Simulation summary

α-quartz SiO₂(0001) (9.7 geminal silanols per nm²) with adsorbed HI, molecular adsorption, coverage 0.70 nm⁻² by HSE06-D3//r2SCAN+rVV10 (remark: the same calculation in r2SCAN+rVV10 missed its lab check) => adsorption energy (negative if bound) -0.28 eV
InGaZnO₄ with an amorphous structure, Ga atom (bonded to 5 O; to 4 O without the defect; 3.34 Å from the defect) at an O vacancy holding two H (charge 0; as two H on metals; the missing O was bonded to 1 Ga and 2 Zn; nearest metals Zn at 1.5 Å, Zn at 2.7 Å, Zn at 2.8 Å, Zn at 3.5 Å and Ga at 3.5 Å) by LAK on r2SCAN geometries (remark: such values missed their lab check; a learned potential made the glass; the structure isn't a minimum in HSE06; includes a lasting rearrangement of the glass) => quadrupole coupling C_Q of ⁷¹Ga -7.9 MHz